DFT results

[ωB97X-D3(BJ)] transition state of the gas-phase protolysis Ru(EtCp)(dmpd) + HCOOH → Ru(EtCp)(HCOO) + Hdmpd, singlet path; Hdmpd: 2,4-dimethyl-1,3-pentadiene, dmpd: 2,4-dimethylpentadienyl: bond-forming H···C distance = 1.59 Å, Mayer bond order (MBO) of the H–C bond being formed = 0.30